At the DFT-HSE06 level, a neutral H vacancy (site 3 of 4) in H4MnPO5F [P-1] (24-atom cell) (remark: doubtful) shows a calculated widest gap near the Fermi level of 2.208 eV.